{"compound": "zinc-blende Si0.5Ge0.5", "system": "complex of Sn on the Ge site and a Si monovacancy, an ordered alloy, charge -1, spin 1/2, about Cs symmetry, nucleus: Si with 3 Ge at 2.39 to 2.45 Å and 1 Sn at 2.73 Å, 4.29 Å from the atom with the most spin, mean of 2 alike", "method": "DFT-HSE06", "remark": "sensitive to the k-mesh; the isotropic part lacks core polarization", "principal ²⁹Si hyperfine value (smallest in size) [MHz]": -64.5, "principal ²⁹Si hyperfine value (middle in size) [MHz]": -64.8, "principal ²⁹Si hyperfine value (largest in size) [MHz]": -95.9}
{"compound": "Si (elemental silicon)", "system": "complex of Pt on a lattice site and a Li interstitial defect, charge 0, spin 1/2, about C1 symmetry, nucleus: Si with 4 Si at 2.35 to 2.36 Å, 5.96 Å from the atom with the most spin, mean of 2 alike", "method": "DFT-HSE06", "remark": "the ground state is unsure; the isotropic part lacks core polarization", "principal ²⁹Si hyperfine value (smallest in size) [MHz]": -21.0, "principal ²⁹Si hyperfine value (middle in size) [MHz]": -21.6, "principal ²⁹Si hyperfine value (largest in size) [MHz]": -33.3}
{"compound": "4H-carborundum", "system": "complex of Be on the Si site and vanadium on the Si site, 4H polytype, charge -2, spin 1/2, on the hexagonal site of Si and the quasi-cubic site of Si, about Cs symmetry, nucleus: Si with 4 C at 1.87 to 1.91 Å, 3.21 Å from the atom with the most spin, mean of 2 alike", "method": "DFT-HSE06", "remark": "the isotropic part lacks core polarization", "principal ²⁹Si hyperfine value (smallest in size) [MHz]": -23.4, "principal ²⁹Si hyperfine value (middle in size) [MHz]": -23.6, "principal ²⁹Si hyperfine value (largest in size) [MHz]": -27.8}
{"compound": "hafnon (hafnium(IV) silicate)", "system": "Fe on the Hf site, charge -1, spin 5/2, about D2d symmetry, nucleus: Si with 4 O at 1.62 to 1.63 Å, 3.56 Å from the atom with the most spin, mean of 4 alike", "method": "DFT-HSE06", "remark": "the isotropic part lacks core polarization", "principal ²⁹Si hyperfine value (smallest in size) [MHz]": -1.67, "principal ²⁹Si hyperfine value (middle in size) [MHz]": -1.72, "principal ²⁹Si hyperfine value (largest in size) [MHz]": -3.36}